DFT results

When FeNi9Cu2 (#123) (-1.2% strain applied along the [001] axis) is calculated with PBEsol+DMFT, the theoretical VBM–CBM gap is 0.00 eV. We ran hybrid DFT (HSE06) on Mg2SiO4 (#164) ((0001) in-plane biaxial strain of -1.6%) and found that its theoretical VBM–CBM gap is 6.83 eV. In experiments on unstrained Mg2SiO4 (forsterite, Pnma), the band gap is 7.8 eV.